Computed values

PET-OMat-S (machine-learned potential) predicts that lead on the titanium site in cubic Al3Ti (1 of 8 replaced) has a substitution energy of 3.59 eV. PBEsol gives Ge substituting for Sn (next to 3 Se and 3 Te) in Pb5Sn2Se2Te5 (Cm) (1 in 6) a substitution energy of 0.59 eV. SevenNet-0+D3(BJ) (machine-learned potential) predicts that Hf substituting for Sc (14-fold site) in Sc2Pd (Fd-3m) (1 in 16) has a substitution energy of 0.50 eV. PBEsol predicts that Cd substituting for Sb (8-fold site) in Ce3TiSb5 (P63/mcm) (1 in 20) has a substitution energy of 1.04 eV.